Simulation summary

Q: What does CCSD(T)//ωB97X-D3(BJ) give for C(OH)(g) dissociating to C(g) and OH(g) (remark: not checked against measurements)?
A: The bond dissociation energy at 0 K is 5.44 eV.

Q: What does CCSD(T)//ωB97X-D3(BJ) give for the gas-phase dissociation CF3OCH3 → CH3OCF2 + F (parent molecule: methyl trifluoromethyl ether) (remark: not checked against measurements)?
A: The bond dissociation energy at 0 K is 5.47 eV.

Q: What does PBE0-D3(BJ)//ωB97X-D3(BJ) give for the unimolecular decomposition of MnCl3(g) to MnCl2(g) and Cl(g) (remark: not checked against measurements)?
A: The bond dissociation energy at 0 K is 1.74 eV.

Task: estimate the ωB97M-V//ωB97X-D3(BJ) result for the gas-phase dissociation Mn(allyl)2 → Mn(allyl) + allyl (remark: not checked against measurements; a ground state's spin is unsure).
Answer: bond dissociation energy at 0 K 2.23 eV

Q: What does r2SCAN-D4//ωB97X-D3(BJ) give for the gas-phase dissociation Si(tBu)F3 → SiF3 + tBu (remark: not checked against measurements)?
A: The bond dissociation energy at 0 K is 3.53 eV.

Task: estimate the ωB97M-V//ωB97X-D3(BJ) result for the gas-phase dissociation HCOOH → HOCH + O (parent molecule: formic acid) (remark: not checked against measurements).
Answer: bond dissociation energy at 0 K 7.51 eV

Task: estimate the r2SCAN-D4//ωB97X-D3(BJ) result for the gas-phase dissociation PH(OMe) → P(OMe) + H (remark: not checked against measurements).
Answer: bond dissociation energy at 0 K 3.07 eV

Task: estimate the B2GP-PLYP-D3(BJ)//ωB97X-D3(BJ) result for the gas-phase dissociation CMe → C + CH3 (remark: not checked against measurements).
Answer: bond dissociation energy at 0 K 3.60 eV

Q: What does PBE0-D3(BJ)//ωB97X-D3(BJ) give for the gas-phase dissociation SbMe3 → SbMe2 + CH3 (remark: not checked against measurements)?
A: The bond dissociation energy at 0 K is 2.46 eV.

Task: estimate the ωB97M-V//ωB97X-D3(BJ) result for cleavage of the PtCl–CO bond in gas-phase PtCl(CO) (remark: not checked against measurements).
Answer: bond dissociation energy at 0 K 2.44 eV

Q: What does PBE0-D3(BJ)//ωB97X-D3(BJ) give for the unimolecular decomposition of TaOCl(g) to TaO(g) and Cl(g) (remark: not checked against measurements; a ground state's spin is unsure; lacks the spin-orbit correction)?
A: The bond dissociation energy at 0 K is 4.66 eV.

Q: What does B2GP-PLYP-D3(BJ)//ωB97X-D3(BJ) give for the gas-phase dissociation Ge(O)H → GeH + O (remark: not checked against measurements)?
A: The bond dissociation energy at 0 K is 4.46 eV.

Q: What does PBE0-D3(BJ)//ωB97X-D3(BJ) give for the gas-phase dissociation Nb(NtBu)(OH) → Nb(OH) + NtBu (remark: not checked against measurements; a ground state's spin is unsure)?
A: The bond dissociation energy at 0 K is 5.14 eV.

Task: estimate the ωB97M-V//ωB97X-D3(BJ) result for the gas-phase dissociation WOS2 → WS2 + O (remark: not checked against measurements; a ground state's spin is unsure).
Answer: bond dissociation energy at 0 K 6.36 eV

Q: What does PBE0-D3(BJ)//ωB97X-D3(BJ) give for the unimolecular decomposition of IrOI2(g) to IrOI(g) and I(g) (remark: not checked against measurements; includes a large, rough spin-orbit shift; a ground state's spin is unsure)?
A: The bond dissociation energy at 0 K is 2.45 eV.

Task: estimate the CCSD(T)//ωB97X-D3(BJ) result for the gas-phase dissociation ScBr3 → ScBr2 + Br (remark: not checked against measurements).
Answer: bond dissociation energy at 0 K 4.68 eV